## Pd8Si2P(110) [No. 12], 3.9 Å thick
BLYP results
work function: 4.19 eV

## Rh3W(10-11) [No. 194], 9.6 Å thick
r²SCAN+SOC results
work function: 4.62 eV

## VWMo2Si8 [Cmm2], (010) surface, 7.8 Å film
r²SCAN+rVV10+SOC results
work function: 4.51 eV

## HgBiAs [P3m1], (11-20) surface, 10.2 Å film
PBEsol results
remark: doubtful
work function: 4.18 eV